{"compound": "Mn-doped Mo(110) (one substitutional dopant, site 4.4 Å below the surface)", "method": "r2SCAN+rVV10 on rescaled rev-vdW-DF2 geometries", "remark": "the same calculation in rev-vdW-DF2 missed its lab check on pure metals", "substitution energy relative to an isolated Mn atom and bulk Mo [eV]": -3.06}
{"compound": "nickel on the Ru sublattice at the Σ3 (111)[11̄0] symmetric tilt grain boundary in RuAl with the CsCl structure", "system": "3.24 solute atoms per nm²", "method": "PBEsol + Landauer transport", "remark": "the same calculation in r2SCAN missed its lab check on pure metals' clean boundaries; the solute hardly binds there; the solute's site lies off the boundary plane; may not be converged", "added area-specific resistance vs. the undoped boundary [fΩ m²]": -0.34, "specific resistance (resistance × area) [fΩ m²]": 1.15, "mean probability of electron backscattering at the interface [%]": 61.5, "Landauer–Büttiker conductance per unit area [×10¹⁵ S/m²]": 0.5333}
{"compound": "polar orthorhombic (Pca21) ZrO2 with Sc on 6.25% of the cation sites and compensating vacancies on 1.56% of the O sites", "system": "(111) film at -1% biaxial strain, one quasi-random Zr30Sc2O63 cell, uniform polarization reversal with oxygen crossing the cation planes, through Pbcm", "method": "PBEsol", "remark": "the same calculation in r2SCAN+rVV10 missed its lab check; real films switch at far lower fields", "intrinsic coercive field for forward switching, from the steepest slope of the energy path [MV/cm]": 15.0, "E_c (intrinsic, max. path slope, backward) [MV/cm]": 14.3}
{"compound": "atomic I adsorbed on Mo/N-terminated β-Mo2N(001)", "method": "detailed balance with unit sticking on RPBE//rev-vdW-DF2", "remark": "the same calculation in rev-vdW-DF2 missed its lab check on binding energies", "log10 k_des(200 °C) in s⁻¹": -18.2, "log10 k_des(300 °C) in s⁻¹": -12.6, "log10 k_des(400 °C) in s⁻¹": -8.7}
{"compound": "the gas-phase reaction CH3C(CH3)NH → CH3CNH + CH3", "method": "rev-vdW-DF2//PBE0-D3(BJ)", "enthalpy change for the reaction at 298 K [kJ mol⁻¹]": 357.5}
{"compound": "4H-SiC(0001) surface with each outermost Si atom capped by a single H", "system": "reaction Si-H* + MoOCl4 → Si-(MoOCl4·H)*, 0.98 nm² cell", "method": "r2SCAN+rVV10", "remark": "on the hexagonally stacked one of this polytype's two terraces", "H–Mo separation at the saddle point for the bond that forms [angstrom]": 1.90, "O–Si separation at the saddle point for the bond that forms [angstrom]": 2.13, "d_TS(Si–H) of the bond cleaved in the reaction [angstrom]": 1.76, "lower bound on the imaginary frequency along the reaction coordinate at the transition state [cm⁻¹]": 232, "zero-point correction to the TS energy referenced to the separated reactants [eV]": -0.03}
{"compound": "a-InGaZnO₄ (cooling rate 3 K/ps)", "system": "O atom (bonded to 2 In and 2 Zn; to 2 In and 1 Zn without the defect; 2.98 Å from the defect) at an O vacancy holding one H (charge -1; as H on metal; the missing O was bonded to 1 In, 1 Ga and 2 Zn; nearest metals Ga at 1.2 Å, Ga at 1.7 Å, Ga at 2.8 Å, Zn at 3.0 Å and In at 3.3 Å)", "method": "r2SCAN", "remark": "not checked against measurements; a learned potential made the glass; it may ionize in a larger cell; metals trap two of the electrons, and in HSE06 such forms are almost never as stable as charge +1; without the cell's charged background, about 0.2 eV higher per unit of positive charge; with the core hole its sign may differ", "initial-state O 1s core-level shift (CLS) from the mean O binding energy in the defect-free film [eV]": 0.20, "initial-state contribution to the O 1s binding energy shift, referenced to the same atom with no defect present [eV]": 0.68}
{"compound": "cubic Rh", "space_group": "Fm3̄m", "system": "self-supporting film (orientation (110), thickness 0.67 nm), 5 atomic layers, with 9.8 H atoms/nm² adsorbed in an ordered layer on the top face", "method": "RPBE on rescaled r2SCAN geometries", "remark": "this method missed its lab check on elements' work functions", "mean work function φ (upper and lower surfaces) [eV]": 4.47}
{"compound": "tetragonal Mo₅Si₃", "space_group": "I4/mcm", "system": "Si self-interstitial (Siᵢ)", "method": "r2SCAN + transition-state theory with r2SCAN vibrations", "remark": "this method missed its lab check on diffusion in compounds", "log10 of the defect diffusivity in the basal plane in cm²/s at 300 °C": -13.2}
{"compound": "layered hexagonal polymorph of AlN (kept unbuckled) with boron on 8.33% of all metal sites and every other basal plane left dopant-free", "system": "stress-free, Al44B4N48 cell", "method": "r2SCAN+rVV10", "volume per cation [Å³]": 19.01, "c/a axial ratio": 1.305}
{"compound": "the gas-phase oxidative addition Rh(acac)(CO) + HI → RhH(acac)I(CO)", "system": "acac: acetylacetonate", "method": "ωB97X-D3(BJ)", "ΔS_r(T = 298 K, P = 1 bar) [J/(mol K)]": -147.5, "ΔZPE of reaction [kJ mol⁻¹]": 10.5}
{"compound": "surface obtained from bare monoclinic ZrO₂(1̄11) by removing 5.3 O per nm² and filling the vacated sites with S", "system": "reaction O(surface) + 1/2 S2(g) → S(surface) + 1/2 O2(g), 1.33 nm² cell", "method": "HSE06//r2SCAN+rVV10", "remark": "not checked against measurements", "average reaction energy from zero to this coverage [eV]": 1.74}